{"formula": "Sn–O bond-breaking reaction of H3PO4 with the Sn(OH)3-OSn(OH)2CH3 cluster (Sn-oxo photoresist model) in water", "case": "3 further explicit waters, etchant at 1 mol/L, a path on which the metal first binds the new group", "xc": "PBE0-D3(BJ)/SMD//B3LYP-D4", "remark": "this method missed its lab check; the change with temperature is unreliable; rough, as its top isn't a saddle; the metal has fewer neighbors than in many solids, so may react far more easily than its film; the metal may hold too few waters; ωB97M-V's barriers on metals are below measured ones; forms with a further bridge, which can be much lower, were left out", "log10(k_Eyring/s⁻¹) per bond at 80 °C with 1 mol/L etchant": 6.1, "log10(k_Eyring/s⁻¹) per bond at 160 °C with 1 mol/L etchant": 7.3}